DFT results

| Compound | Space group | Functional | Result |
|---|---|---|---|
| monoclinic TiGe3 | C2/c, no. 15 | r2SCAN | ρ 5.91 g/cm^3; signed distance to the hull of all other phases (positive above) 91 meV per atom; E_coh per atom 4.32 eV atom⁻¹; density of states at the Fermi level 0.27 per eV per atom |
| monoclinic CrMnF7 | C2, no. 5 | r2SCAN+U+rVV10 | mean atomic volume 11 A^3/atom |
| monoclinic V2PtTe3 | P21/m, no. 11 | r2SCAN+rVV10 | formation energy -0.4 eV atom⁻¹ |
| orthorhombic Cr3NaSe5 | Cmcm, no. 63 | r2SCAN | ρ 5.21 g/cm^3; signed distance to the hull of all other phases (positive above) 99 meV per atom; E_coh per atom 3.54 eV atom⁻¹; density of states at the Fermi level 0.26 per eV per atom |